Q: What does r2SCAN+U give for Bi3MnO7 in Pm?
A: The E_above_hull is 54 meV per atom, the crystal density is 8.65 g cm⁻³ and the SOC-corrected formation energy is -1.296 eV/atom.

Task: estimate the r2SCAN with spin–orbit coupling result for hole-type charge carriers in Ba2Bi2S5 in C2/m (remark: The undoped crystal's own electrons and holes change the coefficient by 10 μV/K or more up to 10¹⁸ per cm³ at 900 K, and the second set's often at heavier doping and lower temperature too. Those values hang on the gap, and on giving electrons and holes the same relaxation time. r2SCAN usually makes a gap too narrow. HSE06 gives these bands a gap of 1.28 eV).
Answer: peak relaxation-time-normalized power factor at room temperature 27 ×10¹⁰ W/(m K² s), peak relaxation-time-normalized power factor at 600 K 63 ×10¹⁰ W/(m K² s) and peak relaxation-time-normalized power factor at 900 K 86 ×10¹⁰ W/(m K² s)

Q: What does HSE06 give for Y2MnF8 in C2/m?
A: The clamped-ion dielectric permittivity ε(∞) is 2.48, the optical refractive index is 1.58, the linear birefringence is 0.050, the normal-incidence reflectance below the band gap is 0.050 and the electronic dipole polarizability is 10.2 Å³ per formula unit.

Q: What does r2SCAN with spin–orbit coupling give for holes in Tl2Se3 in C2/c (remark: The undoped crystal's own electrons and holes change the coefficient by 10 μV/K or more up to 10¹⁸ per cm³ at 600 K and up to 10¹⁹ at 900 K, and the second set's often at heavier doping and lower temperature too. Those values, of which some even have their sign reversed, hang on the gap, and on giving electrons and holes the same relaxation time. r2SCAN usually makes a gap too narrow. HSE06 gives these bands a gap of 0.97 eV)?
A: The Seebeck coefficient S at T = 600 K and doping concentration 1e+18 cm⁻³ is 658 μV K⁻¹, the Seebeck coefficient S at T = 600 K and doping concentration 1e+19 cm⁻³ is 489 μV K⁻¹, the Seebeck coefficient S at T = 600 K and doping concentration 1e+20 cm⁻³ is 297 μV K⁻¹ and the Seebeck coefficient S at T = 600 K and doping concentration 1e+21 cm⁻³ is 146 μV K⁻¹.

Q: What does r²SCAN give for Sr2VO4Cl in Pbcm?
A: The total (electronic + ionic) dielectric constant is 8.5.

Task: estimate the r²SCAN result for manganese thiochromite in C2/m.
Answer: mass-specific heat capacity at room temperature 0.548 J/g·K

Q: What does r²SCAN give for KZn4Sb3O12 in R3 (remark: signs depend on the cell's orientation)?
A: The Pockels coefficient r33 is -0.27 pm/V, the Pockels coefficient r11 is -0.20 pm/V, the Pockels coefficient r13 is 0.12 pm/V, the Pockels coefficient r41 is -0.12 pm/V, the Pockels coefficient r22 is 0.10 pm/V and the Pockels coefficient r51 is 0.05 pm/V.

Q: What does r²SCAN give for KAu(IO3)4 in P1 (at 300 K)?
A: The frequency at 50% cumulative lattice thermal conductivity for 100 nm grains is 31 cm-1 and the frequency at 90% cumulative lattice thermal conductivity for 100 nm grains is 182 cm-1.

Task: estimate the r2SCAN+U+rVV10 result for high-temperature monoclinic chromium(III) iodide.
Answer: average second-order on-site IFC of Cr atoms 143 N/m and average second-order on-site IFC of I atoms 72 N/m

Q: What does r²SCAN give for Na2AgF4 in P21/c?
A: The Na RMS displacement per axis at 298 K is 0.129 Å, the Ag RMS displacement per axis at 298 K is 0.112 Å and the F RMS displacement per axis at 298 K is 0.132 Å.

Task: estimate the r2SCAN+U and HSE06 result for Ag3Mn(PO4)2 in P-1.
Answer: strongest infrared line wavenumber 1076 cm-1, integrated IR intensity (strongest peak) 2959 km/mol, infrared intensity sum 10614 km/mol and ωLO,max 1184 cm-1

Task: estimate the r²SCAN result for beta-copper tetraborate (at 600 K).
Answer: phononic part of the thermal conductivity for heat flow along the crystallographic a axis 12 W/(m·K), b-axis lattice thermal conductivity 12 W/(m·K) and lattice thermal conductivity along [001] 16 W/(m·K)

Task: estimate the r²SCAN result for magnesium selenate in Cmcm (at 600 K).
Answer: median mean free path (MFP) of heat-conducting phonons 9.6 nm, v_median of heat-carrying phonons 3.1 km/s and median lifetime of heat-carrying phonons 3.2 ps

Task: estimate the r²SCAN result for Li2SrGeS4 in I-42m (at 600 K).
Answer: frequency at 50% cumulative lattice thermal conductivity for 100 nm grains 66 cm-1 and frequency at 90% cumulative lattice thermal conductivity for 100 nm grains 187 cm-1

Task: estimate the r2SCAN with spin–orbit coupling result for Ba3BN3 in P4/mmm (remark: The undoped crystal's own electrons and holes change the coefficient by 10 μV/K or more up to 10¹⁸ per cm³ at 600 K and up to 10¹⁹ at 900 K, and the second set's often at heavier doping and lower temperature too. Those values hang on the gap, and on giving electrons and holes the same relaxation time. r2SCAN usually makes a gap too narrow. HSE06 gives these bands a gap of 1.31 eV).
Answer: intrinsic carrier density at 600 K 5.3e+16 cm^-3 and intrinsic carrier density at 900 K 1.3e+18 cm^-3

Q: What does r²SCAN give for CuCoGeS4 in Imma (at 600 K)?
A: The frequency at which the normalised accumulated lattice thermal conductivity reaches 50% is 57 cm-1 and the frequency at which the normalised accumulated lattice thermal conductivity reaches 90% is 148 cm-1.